DFT results

When intermetallic IrPt6Zn in C2/m is calculated with r2SCAN, the E_f is -0.1 eV atom⁻¹. When Sc6Ir2In in Immm is calculated with r2SCAN, the abs. cross section per particle volume (small sphere in water, 400–700 nm) is 17 μm²/μm³ and the abs. cross section per particle volume (small sphere in water, 700–1350 nm) is 5.3 μm²/μm³. We ran r2SCAN on Ba2SrAu2 in P4/mbm and found that its abs. cross section per particle volume (small sphere in water, 400–700 nm) is 56 μm²/μm³ and its abs. cross section per particle volume (small sphere in water, 700–1350 nm) is 6.2 μm²/μm³. We ran r2SCAN+U shifted to the HSE06 gap on Y2MnSbO7 in Imma and found that its calculated energy difference ΔE (absorption onset minus band gap) is 0.75 eV, its threshold energy for direct absorption of 10 per micrometer is 3.98 eV, its α_direct at λ = 589 nm is 0.027 per μm and its ideal solar cell efficiency for a 0.5 μm thick absorber with direct absorption only is 7.8 %. We ran r2SCAN on TiCu6Zn6 in Immm and found that its avg. Bader charge (Ti) is 1.35 e, its avg. Bader charge (Cu) is -0.27 e and its avg. Bader charge (Zn) is 0.05 e. When intermetallic Ga4Sn in C2/m is calculated with r2SCAN, the calculated fundamental gap including spin–orbit effects is 0.00 eV. When intermetallic Ta2W3 in P4/mmm is calculated with r2SCAN, the avg. Bader charge (Ta) is 0.70 e and the avg. Bader charge (W) is -0.47 e. We ran r2SCAN on intermetallic W3RuIr2 in P4/mmm and found that its unscreened Drude plasma energy is 7.07 eV, its lowest unscreened intraband plasma energy over electric-field directions is 5.08 eV, its solar absorptivity of the opaque material is 36 %, its visible light transmittance of a 10 nm film is 14 %, its hyperbolic window width is 0.00 eV and its mean ε2 over 800–2500 nm (interband only, no Drude term) is 28. When BaCu2SiSeS3 in P1 is calculated with r2SCAN, the electron effective mass in a direction tilted 18 degrees from the a axis is 0.36 m₀, the conduction-band effective mass 15° off the ac-plane normal is 0.41 m₀ and the effective mass of electrons at an angle of 22° to the normal of the ab plane is 0.50 m₀. We ran r2SCAN on intermetallic Ni5AuAl6 in Cmmm and found that its compression modulus is 170 GPa. We ran r2SCAN on Pd5Bi6 in Immm and found that its Pd 4d electron count per atom (filled states) is 9.4, its band center ε_4d − EF of occupied Pd states is -2.84 eV, its Bi 6s electron count per atom (filled states) is 1.9, its band center ε_6s − EF of occupied Bi states is -10.76 eV, its Bi 6p electron count per atom (filled states) is 3.0 and its band center ε_6p − EF of occupied Bi states is -3.35 eV. We ran r2SCAN+rVV10 on CaIn2Se4 in Cccm and found that its compression modulus is 37 GPa. When intermetallic NbPd2Au in Pmmn is calculated with r2SCAN, the elastic modulus c11 is 334 GPa, the elastic modulus c12 is 118 GPa, the elastic modulus c13 is 142 GPa, the elastic modulus c22 is 358 GPa, the elastic modulus c23 is 158 GPa and the elastic modulus c33 is 337 GPa. We ran r2SCAN on vanadium ruthenium germanide (VRuGe) in P-3m1 and found that its m(Ru) is 0.04 μ_B. We ran r2SCAN on intermetallic HfTiZnIn in P4mm and found that its E_f is -0.2 eV atom⁻¹. When MnGeSe3 in P21/m is calculated with r2SCAN+rVV10, the first-neighbor distance r(Ge–Se) is 2.50 angstrom and the first-neighbor distance r(Mn–Se) is 2.52 angstrom. We ran r2SCAN on intermetallic Mg2TaPd8 in C2/m and found that its electric field gradient Vzz at Mg is -0.40 ×10²¹ V/m², its electric field gradient asymmetry η at the magnesium nucleus is 0.56, its unsigned quadrupole coupling constant (QCC) of Mg is 1.93 MHz, its highest NQR transition frequency for Mg is 0.549 MHz, its electric field gradient Vzz at Ta is 3.62 ×10²¹ V/m² and its electric field gradient asymmetry η at the tantalum nucleus is 0.42. When vanadium oxide (V2O5) in P-1 is calculated with r2SCAN, the electron density-of-states effective mass is 4.7 m₀, the effective density of states at the conduction band edge at 300 K is 2.6e+20 per cm³, the energy of the next conduction band above the lowest one is 0.13 eV, the hole eff. mass is 3.9 m₀, the mh* (DOS) is 6.1 m₀ and the VB effective density of states at 300 K is 3.8e+20 per cm³. When potassium calcium cerium bromide (KCaCeBr6) in P-31c is calculated with r2SCAN+U shifted to the HSE06 gap, the n⊥c (λ = 589 nm) is 1.64 and the refractive index for 589 nm light polarised parallel to the c-axis is 1.62. We ran r2SCAN on magnesium rhodium gallium phosphide (Mg2Rh5GaP2) in P4/mbm and found that its absorptive part of the interband relative permittivity at 3 eV is 11 and its absorptive part of the interband relative permittivity at 5 eV is 8.6. When scandium titanium gallium carbide (Sc2Ti4Ga3C3) in C2/c is calculated with r2SCAN, the calculated band gap is 0.0 eV. We ran r2SCAN+rVV10 on Cs(NH3)OH in P21/c and found that its elastic modulus c44 is 14.0 GPa, its elastic modulus c55 is 13.1 GPa, its elastic modulus c66 is 16.2 GPa, its elastic modulus c15 is 0.8 GPa, its elastic modulus c25 is -0.1 GPa and its elastic modulus c35 is 0.2 GPa. When cesium scandium neptunium selenide (Cs4Sc3NpSe8) in R-3m is calculated with r2SCAN+rVV10, the Se 4p electron count per atom (filled states) is 4.9 and the occupied Se 4p band center relative to the valence band maximum is -2.95 eV. We ran r2SCAN on sodium gold oxide (Na3AuO) in Pm-3m and found that its calculated direct band gap with SOC is 1.31 eV. We ran r2SCAN on yttrium platinum zinc germanide (Y2Pt4ZnGe3) in P-4m2 and found that its Y 4d electron count per atom (filled states) is 2.0, its band center ε_4d − EF of occupied Y states is -2.77 eV, its Pt 5d electron count per atom (filled states) is 9.0, its band center ε_5d − EF of occupied Pt states is -3.99 eV, its Zn 3d electron count per atom (filled states) is 10 and its band center ε_3d − EF of occupied Zn states is -7.48 eV. When titanium iridium carbide (Ti3IrC) in Imma is calculated with r2SCAN, the absorptive part of the interband relative permittivity at 3 eV is 18 and the absorptive part of the interband relative permittivity at 5 eV is 11. When Th(SeO3)2 in P21/c is calculated with r2SCAN, the average QTAIM atomic volume of Th is 17.5 Å³, the average QTAIM atomic volume of Se is 15.6 Å³ and the average QTAIM atomic volume of O is 15.2 Å³. We ran r2SCAN+rVV10 on C11H6ClMnO4S in P-1 and found that its elastic modulus c11 is 13.9 GPa, its elastic modulus c12 is 7.0 GPa, its elastic modulus c13 is 8.1 GPa, its elastic modulus c22 is 14.7 GPa, its elastic modulus c23 is 12.7 GPa and its elastic modulus c33 is 29.9 GPa. We ran r2SCAN on intermetallic NbMn2Pt9 in P4/mmm and found that its average QTAIM atomic volume of Nb is 11.3 Å³, its average QTAIM atomic volume of Mn is 9.8 Å³ and its average QTAIM atomic volume of Pt is 16.9 Å³. When AgPdSbS3 in P212121 is calculated with r2SCAN shifted to the HSE06 gap, the n (E ∥ a, λ = 589 nm) is 3.55, the refractive index at 589 nm for light polarized along b is 4.22 and the refractive index for 589 nm light polarised parallel to the c-axis is 4.86. When Fr2TlAsCl6 in Fm-3m is calculated with r2SCAN+rVV10 shifted to the HSE06 gap, the α_direct at λ = 589 nm is 3.4 per μm and the ideal solar cell efficiency for a 0.5 μm thick absorber with direct absorption only is 23.7 %. We ran r2SCAN on intermetallic MgIr4 in I4/m and found that its Ir 5d PDOS at EF (states/eV/Ir atom) is 0.64.